{"formula": "Ir2Co3Fe2", "sg": "C2/m", "xc": "DFT (r2SCAN)", "density of states at the Fermi level with spin-orbit coupling [per eV per atom]": 0.81, "E_coh (SOC) [eV per atom]": 5.13}
{"formula": "CuIr4Ca2Ge3", "sg": "P-4m2", "xc": "DFT (r2SCAN)", "density of states at the Fermi level with spin-orbit coupling [per eV per atom]": 0.37}
{"formula": "Ca2Au2Ga3", "sg": "C2/m", "xc": "DFT (r2SCAN)", "density of states at the Fermi level with spin-orbit coupling [per eV per atom]": 0.44}
{"formula": "SnGa4Ag", "sg": "C2/m", "xc": "DFT (r2SCAN)", "density of states at the Fermi level with spin-orbit coupling [per eV per atom]": 0.35}
{"formula": "CuAu3Ge", "sg": "P21/m", "xc": "DFT (r2SCAN)", "density of states at the Fermi level with spin-orbit coupling [per eV per atom]": 0.26}
{"formula": "Ru4Hf3Sb", "sg": "R-3m", "xc": "DFT (r2SCAN)", "density of states at the Fermi level with spin-orbit coupling [per eV per atom]": 0.48}
{"formula": "Pd4MnMg2Sb", "sg": "R-3m", "xc": "DFT (r2SCAN)", "density of states at the Fermi level with spin-orbit coupling [per eV per atom]": 0.29}
{"formula": "AlCr5Ta6", "sg": "Immm", "xc": "DFT (r2SCAN)", "density of states at the Fermi level with spin-orbit coupling [per eV per atom]": 0.77, "E_coh (SOC) [eV per atom]": 5.48}
{"formula": "Zn2Ir2Co2TaTi", "sg": "P-4m2", "xc": "DFT (r2SCAN)", "density of states at the Fermi level with spin-orbit coupling [per eV per atom]": 0.30, "E_coh (SOC) [eV per atom]": 5.15}
{"formula": "In5Ga2Sn", "sg": "P-1", "xc": "DFT (r2SCAN)", "density of states at the Fermi level with spin-orbit coupling [per eV per atom]": 0.41}
{"formula": "Zr3PdPt2In2Ga", "sg": "Amm2", "xc": "DFT (r2SCAN)", "density of states at the Fermi level with spin-orbit coupling [per eV per atom]": 0.26}
{"formula": "Cu2PtMg", "sg": "P4/mmm", "xc": "DFT (r2SCAN)", "density of states at the Fermi level with spin-orbit coupling [per eV per atom]": 0.20, "E_coh (SOC) [eV per atom]": 4.04}
{"formula": "Ni10HfSr", "sg": "Pmmm", "xc": "DFT (r2SCAN)", "density of states at the Fermi level with spin-orbit coupling [per eV per atom]": 0.77}
{"formula": "Hf2Mn12P7", "sg": "P-6", "xc": "DFT (r2SCAN)", "density of states at the Fermi level with spin-orbit coupling [per eV per atom]": 0.53, "E_coh (SOC) [eV per atom]": 4.24}
{"formula": "Zn2Pt9Mg", "sg": "P4/mmm", "xc": "DFT (r2SCAN)", "density of states at the Fermi level with spin-orbit coupling [per eV per atom]": 0.95, "E_coh (SOC) [eV per atom]": 4.67}
{"formula": "PtRuY2C", "sg": "P4/mmm", "xc": "DFT (r2SCAN)", "density of states at the Fermi level with spin-orbit coupling [per eV per atom]": 0.44, "E_coh (SOC) [eV per atom]": 6.08}
{"formula": "CdPt2Si", "sg": "Pmmn", "xc": "DFT (r2SCAN)", "density of states at the Fermi level with spin-orbit coupling [per eV per atom]": 0.29}
{"formula": "Au2Ba2AsP", "sg": "P-6m2", "xc": "r²SCAN+rVV10", "density of states at the Fermi level with spin-orbit coupling [per eV per atom]": 0.06}
{"formula": "SnNb4B3", "sg": "P6_3/mmc", "xc": "DFT (r2SCAN)", "density of states at the Fermi level with spin-orbit coupling [per eV per atom]": 0.23}
{"formula": "Sn3Ti4Sc2N3", "sg": "C2/c", "xc": "DFT (r2SCAN)", "density of states at the Fermi level with spin-orbit coupling [per eV per atom]": 0.55}
{"formula": "Mg3Pt4Cu", "sg": "P4/mmm", "xc": "DFT (r2SCAN)", "density of states at the Fermi level with spin-orbit coupling [per eV per atom]": 0.24, "E_coh (SOC) [eV per atom]": 4.41}
{"formula": "PdNiHf4", "sg": "P4/mcc", "xc": "DFT (r2SCAN)", "density of states at the Fermi level with spin-orbit coupling [per eV per atom]": 0.61}
{"formula": "MnSb4", "sg": "C2/m", "xc": "r²SCAN+rVV10", "density of states at the Fermi level with spin-orbit coupling [per eV per atom]": 0.40}
{"formula": "Re2Ba3LiO9", "sg": "P-3m1", "xc": "DFT (r2SCAN)", "density of states at the Fermi level with spin-orbit coupling [per eV per atom]": 0.21}